HSE06 predicts that Cs5NaSe3 in P-62m has a calculated band gap of 1.9 eV.
PBE+U predicts that W2FeCsO8 in P-3c1, No. 165 has a magnetic moment per atom of 0.4 μB/atom.